Simulation summary

Q: What does r²SCAN give for In4PN2Sb (space group Pm)?
A: The mean distance from N to its 4 nearest neighbours is 2.220 Å and the mean distance from P to its 4 nearest neighbours is 2.566 Å.

Q: What does r²SCAN give for InGa3N4 (space group Pm)?
A: The mean distance from N to its 4 nearest neighbours is 2.005 Å.

Task: estimate the r²SCAN result for GaAl3PN2As (space group Pm).
Answer: mean distance from N to its 4 nearest neighbours 1.969 Å and mean distance from P to its 4 nearest neighbours 2.348 Å